BEEF-vdW predicts that triclinic Co2Ni3Pt5Cu6 (P1, triclinic) (P1 order with 62% unlike pairs) has a DOS within ~0.4 eV of EF of 0.965 states/eV per atom, a spin polarisation near the Fermi level of -44.15 % and a largest atomic spin magnetic moment of 1.769 μB.